DFT results

The neutral point defect v(H) in orthorhombic NaH2N (32 atoms per supercell) was studied in PBE+D3(BJ), where its calculated gap between filled and empty levels equals 0.622 eV. Within DFT (LDA), the point defect N(O) in PbSb2O6-type CaSb2O6 in P-31m (doped with 2.08% nitrogen) is found to have a calculated gap between filled and empty levels of 1.090 eV. The point defect Bi(Sn) in ordered Sn0.1Ge0.1Si0.8 in R3m (1-in-4 replacement) was studied in DFT (PBEsol), where its calculated gap between filled and empty levels equals 0.000 eV. The point defect Sb(S) (site 2 of 3) in ordered CdS0.875Se0.125 in Cmmm (1-in-14 replacement) was studied in DFT (LDA), where its calculated gap between filled and empty levels equals 0.000 eV. The point defect P(Si) (site 9 of 9) in ordered Ge0.1Si0.9 in R3m (1-in-36 replacement) was studied in DFT (LDA), where its calculated gap between filled and empty levels equals 0.000 eV. Within hybrid DFT (HSE06), S1 Te1 W1 in P-6m2 is found to have a calculated gap between filled and empty levels of 0.000 eV. The point defect P(S) in Pb1 S2 Sn1 in R-3m (1-in-14 replacement) was studied in DFT (LDA), where its calculated gap between filled and empty levels equals 0.000 eV. The neutral point defect v(As) (next to 3 Al and 1 Ga) in Al2 As3 Ga1 in P3m1 (24 atoms per supercell) was studied in B3LYP, where its calculated gap between filled and empty levels equals 0.000 eV. A neutral Cr vacancy (site 2 of 2) in CrCl3 in P3212 (24-atom cell) was studied in DFT (LDA), where its calculated gap between filled and empty levels equals 0.000 eV. The point defect As(O) (next to 1 Al and 2 Nb) in Al1 Nb1 O4 in Cmmm (1-in-16 replacement) was studied in HSE03, where its calculated gap between filled and empty levels equals 0.965 eV, its net spin moment of the cell equals 1 μB and its largest spin moment on one atom equals 0.408 μB. The point defect Ga(Zn) (site 2 of 2) in ordered Mg0.5Zn0.5O in P3m1 (doped with 25% gallium) was studied in AM05, where its calculated gap between filled and empty levels equals 0.000 eV. Al substituting for Zn in CdZnO2 in P3m1 (1 in 9) was studied in DFT (PBE), where its calculated gap between filled and empty levels equals 0.000 eV. Within hybrid DFT (HSE06), ordered Sn0.25Si0.25Ge0.5 in P3m1 (remark: doubtful: the step to a band edge, which was taken from another method's bands, may not hold here) is found to have a calculated gap between filled and empty levels of 0.000 eV. Within PBE0@PBE, the point defect N(O) in Al1 Ga1 O3 in R-3 (doped with 16.7% nitrogen) is found to have a calculated gap between filled and empty levels of 2.664 eV, a net spin moment of the cell of 1 μB and a largest spin moment on one atom of 0.274 μB. Within DFT (PBEsol), Al5 Ga1 P3 Sb3 in P1 is found to have a calculated gap between filled and empty levels of 0.025 eV. Within PBE0, the point defect N(O) (site 3 of 3) in ordered Ba0.5Sr0.5TiO3 in Amm2 (doped with 8.33% nitrogen) (remark: doubtful: the step to a band edge, which was taken from another method's bands, may not hold here) is found to have a calculated gap between filled and empty levels of 0.000 eV.